Simulation summary

At the GFN1-xTB (tight binding) level, CuPt-ordered GaP₀.₅As₀.₅ (space group R3m, #160) shows an energy relative to the P3m1 order with 17% unlike pairs of -6.092 meV/atom.
At the rigid-ion Morse (force field) level, MgZn2O3 (space group P3m1) (P3m1 order with 33% unlike pairs) shows an energy relative to the P3m1 order with 17% unlike pairs of -0.159 meV/atom.
At the MACE-MPA-0 (machine-learned potential) level, MgZnO2 (space group P3m1) (P3m1 order with 33% unlike pairs) shows an energy relative to the P3m1 order with 17% unlike pairs of -3.863 meV/atom.
At the PBEsol+D3 level, ordered GaSe₀.₇₅S₀.₂₅ (space group P-6m2, #187) (remark: doubtful: it includes the strain energy of another functional's geometry) shows an energy relative to the P3m1 order with 17% unlike pairs of -0.037 meV/atom.
According to PBEsol0, ordered AlAs₀.₅P₀.₅ (space group R3m, #160) (remark: doubtful: it includes the strain energy of another functional's geometry) has an energy relative to the P3m1 order with 17% unlike pairs of 0.029 meV/atom.
At the optB88-vdW level, ordered InSe₀.₇₅S₀.₂₅ (space group P3m1, #156) (P3m1 order with 0% unlike pairs) (remark: doubtful: it includes the strain energy of another functional's geometry) shows an energy relative to the P3m1 order with 17% unlike pairs of -0.290 meV/atom.
According to DFT-PBE, ordered Ga₀.₅Al₀.₅N (space group P3m1, #156) (P3m1 order with 50% unlike pairs) has an energy relative to the P3m1 order with 17% unlike pairs of 2.006 meV/atom.
At the DFT-PBE level, Ga2AlAs3 (space group P63mc) shows an energy relative to the P3m1 order with 17% unlike pairs of 0.825 meV/atom.